LAK on r²SCAN geometries predicts that an O atom (bonded to 2 In and 1 Ga; 3.97 Å from the defect) at interstitial H (charge +1; as a hydroxyl; nearest metals Ga at 2.4 Å, In at 2.7 Å, Ga at 2.8 Å, Zn at 2.9 Å and In at 3.5 Å) in low-density a-InGaZnO₄ model with ρ = 5.53 g·cm⁻³ (remark: such values missed their lab check; a learned potential made the glass) has a C_Q(¹⁷O) of 3.83 MHz.